Simulation summary

[a dielectric-dependent hybrid + spin-orbit coupling] junction between LaxY1−xLuO3 (x = 0.5) and BaZrO3 on a (001) La0.5Y0.5LuO3 substrate: ΔE_v (La0.5Y0.5LuO3 relative to BaZrO3) = 0.732 eV, calculated E_g(La0.5Y0.5LuO3) = 6.42 eV, calculated E_g(BaZrO3) = 5.27 eV
[r2SCAN] Rh2LaAs2 (No. 129): shear modulus = 52 GPa, Young modulus = 138 GPa
[r²SCAN+rVV10 with HSE06 band edges] film of K3As(10-10) on Cu2O(111), fit 2: ΔE_v (K3As relative to Cu2O) = -0.372 eV, ΔE_c (K3As relative to Cu2O) = -1.60 eV
[r²SCAN+rVV10] ML GaSe on a Ti2CCl2 electrode: unrelaxed work of adhesion = 0.223 J m-2, interfacial separation d_int = 3.49 Å, WF of the contact = 4.63 eV, change in vacuum level upon adsorption of the 2D material = 0.0470 eV
[r²SCAN+rVV10] CuAl2(110) covered by TiSi2(010) [Fddd]: work of separation per unit area = 2.69 J m-2, shortest film–substrate distance = 2.20 Å, ΔΦ (TiSi2 relative to CuAl2) = 0.141 eV
[r²SCAN+rVV10 with HSE06 band edges] film of ZrOS(100) on RbLuO2(0001), fit 2: ΔE_v (ZrOS relative to RbLuO2) = -2.24 eV, ΔE_c (ZrOS relative to RbLuO2) = -3.93 eV
[r²SCAN+rVV10] Na3OCl(110) covered by FeAl6(100) (remark: this method failed a lab check: work of separation): work of separation per unit area = 1.57 J m-2
[r²SCAN+rVV10] Fm-3m Au(111) on Pnma SnSe(100): shortest film–substrate distance = 2.76 Å, interfacial dipole = 0.932 eV